Simulation summary

the (11-20) Y2NiAs2 surface [P63/mmc] (film 6.1 angstroms in thickness) was studied in HSE03, where its ionization energy equals 3.99 eV.